Computed values

| formula | case | theory | remark | barrier to migrate 10 Å from its lowest site [eV] |
|---|---|---|---|---|
| interstitial Ge in organosilicate glass (SiCOH) with a CH3/Si ratio of 2/3 | defect charge 0, ensemble average over cells | PBEsol on r2SCAN geometries | not checked against measurements; the glass is a bond-switching model; an electronic state is unsure | 2.39 |
| an extra Co atom in borosilicate glass with four B to 15 Si | charge 0, mean over cells | DFT-r2SCAN | not checked against measurements; the glass is a bond-switching model; an electronic state is unsure | 1.26 |
| amorphous Al2SiO5 with one added K atom | defect charge +1, ensemble average over cells | r2SCAN+rVV10 on r2SCAN geometries | not checked against measurements; a learned potential made the glass; a lower path may be missing | 2.74 |
| an extra Cu atom in amorphous ZnSnO3 | charge +1, mean over cells | PBEsol on r2SCAN geometries | not checked against measurements; a learned potential made the glass | 1.38 |
| one additional Al atom in a densified amorphous SiO2 network | defect charge 0, ensemble average over cells | HSE06 on r2SCAN geometries | not checked against measurements; the glass is a bond-switching model | 2.78 |
| additional Pb atom in porous low-k organosilicate (SiCOH) containing two CH3 groups for every three Si | defect charge +1, ensemble average over cells | r2SCAN+rVV10 on r2SCAN geometries | not checked against measurements; the glass is a bond-switching model; a saddle is unconfirmed | 0.78 |
| amorphous Ga2O3 with one added La atom | defect charge +3, ensemble average over cells | DFT-r2SCAN | not checked against measurements; a learned potential made the glass | 4.56 |
| an extra Co atom in organosilicate glass (SiCOH) with one methyl group to each Si | charge 0, mean over cells | DD-PBE0 on r2SCAN geometries | not checked against measurements; the glass is a bond-switching model; charge or spin leaves the guest in some cells; an electronic state is unsure; a lower path may be missing; a saddle is unconfirmed | 2.48 |